[B3LYP-D4/C-PCM] aqueous oxidation of the Si-Si bond of Si(NH2)3-SiH3 (a cluster model of silicon-rich nitride) by peracetic acid, 3 further explicit waters, etchant at 1 mol/L, multistep oxidation (remark: this method missed its lab check): Gibbs free energy increase at 25 °C between the two points that define the ωB97M-V barrier = 31.9 kJ mol⁻¹
[B3LYP-D4/C-PCM] the aqueous cleavage of the Si-O bond of SiF3-OSn(OH)3 (a cluster model of a silicate of Sn) by OH⁻, 3 further explicit waters, etchant at 1 mol/L, associative path (remark: this method missed its lab check; the metal has fewer neighbors than in many solids, so may react far more easily than its film; the metal may hold too few waters; forms with a further bridge, which can be much lower, were left out): Gibbs free energy increase at 25 °C between the two points that define the ωB97M-V barrier = 26.8 kJ mol⁻¹
[B3LYP-D4/C-PCM] hydrolytic Si–N scission by the acid H₃O⁺(aq) in a SiF₃-N(SiH₃)₂ cluster representing silicon nitride, no further explicit waters, etchant at 1 mol/L, associative path (remark: this method missed its lab check; with so few waters the barrier may be far off; ωB97M-V's Si-N barriers are far below those from measured etch rates): Gibbs free energy increase at 25 °C between the two points that define the ωB97M-V barrier = 110.2 kJ mol⁻¹
[B3LYP-D4/C-PCM] aqueous cleavage of the Si-C bond of Si(OH)₃-CH₂F (a cluster model of a low-k film, as made or after a plasma) by water, 3 further explicit waters, in pure water, associative path (remark: this method missed its lab check): Gibbs free energy increase at 25 °C between the two points that define the ωB97M-V barrier = 184.2 kJ mol⁻¹